Computed values

r2SCAN predicts that zinc blende Al0.75Sc0.25N with C on 2.08% of the anion sites and O on 2.08% of the anion sites (zero stress, one Al36Sc12CN46O special quasirandom structure (SQS)) (remark: not checked against measurements) has an energy above the wurtzite phase of 106.0 meV per formula unit.